Within r²SCAN+rVV10, a (0 0 1)-oriented TlCuSe surface [P4/nmm, #129] (terminated by Tl over Se) is found to have a work of cleavage of 28.9 meV/Å^2 and a tensile surface stress τ averaged over in-plane directions of 0.2 N/m. Va_S in Mg5SeS4 [I4/mmm, #139] (site 4e at 0 0 0.1) was studied in r²SCAN with HSE06 band edges (remark: further charges may be stable), where its 300 K emission peak width (FWHM) for capture of a VBM hole by the +1 charge state equals 0.51 eV. Va_O^{0} in WSi2O6 [C2/c, #15] (site 8f at 0.14 0.25 0.21, O-rich) was studied in r²SCAN+U, where its E_f equals 5.42 eV. The Si_Zr-Ca_Zr complex in baddeleyite (ZrO2) was studied in DFT-HSE06, where its pair binding energy (E_F = E_v + E_g/2, > 0 is attractive) equals 0.58 eV. a (0001)-oriented HgGa4P4Se surface [R3m, #160] (terminated by half a layer of Hg over P, from the bulk band edges) was studied in DFT-r2SCAN, where its ionization potential (IP) equals 4.46 eV. Within r²SCAN with HSE06 band edges, Dy on Mg's site in Mg2Mo3O8 [P63mc] (site 2b at 1/3 2/3 0.44, in the growth that favours it most) (remark: further charges may be stable) is found to have a defect formation energy at mid-gap of 0.75 eV. a (1 0 1)-oriented SmMg2H7 surface [P4_12_12, #92] (terminated by half a layer of H over MgH2 (out of Mg2H3), Mg2H2 (out of Mg2H3) and Mg, from the bulk band edges) was studied in DFT-r2SCAN (remark: 4f levels left out), where its electron affinity (EA) equals 2.04 eV. Within r²SCAN with HSE06 band edges, interstitial H in Cs5BiMo4O16 [C2/c] is found to have a number of unpaired electrons (q = +1) of 0.00, a number of unpaired electrons (q = 0) of 1 and a number of unpaired electrons (q = -1) of 0.00. Within r²SCAN+U, the (001) surface of AgMnPO4 [P-1] (ending in O over P) is found to have a change in distance of the outermost O atoms from the slab midplane on relaxation of -0.50 angstrom. Within r²SCAN with HSE06 band edges, Rb2Na3ReO6 [C2/m] (remark: only lower bounds) is found to have an n-type doping limit below the CBM of -0.18 eV. a (3 0 -1)-oriented NiCr2S4 surface [C2/m, #12] (terminated by 2 S over NiCr2, from the bulk band edges) was studied in DFT-r2SCAN, where its electron affinity (EA) equals 5.29 eV. Va_S in Ag2Ga2Se3S [C2, #5] was studied in r²SCAN with HSE06 band edges, where its number of unpaired electrons (q = +2) equals 0.00, its number of unpaired electrons (q = 0) equals 0.00 and its number of unpaired electrons (q = -1) equals 1. H_i in CaC2O4 [Pmna, #53] was studied in r²SCAN with HSE06 band edges, where its 300 K emission peak width (FWHM) for capture of a VBM hole by the 0 charge state equals 1.00 eV. Within DFT-HSE06, GeIBr [P3m1, #156] is found to have a theoretical electronic band gap of a single layer of 3.05 eV. Diffusion of interstitial Zn in ordered zinc-blende InGaAs2 (+2 charge state) was studied in DFT-HSE06, where its migration energy barrier E_m parallel to the (0 0 1) plane equals 0.72 eV. Within r²SCAN with HSE06 band edges, O vacancy in AgSnO(PO4) [C2/c] (site 8f at 0.18 0.42 0.9) (remark: further charges may be stable) is found to have an E(0/2+) - E_VBM of 1.81 eV, an E_CBM - E(0/2+) of 1.38 eV, an E(2-/0) - E_VBM of 3.11 eV and an E_CBM - E(2-/0) of 0.08 eV.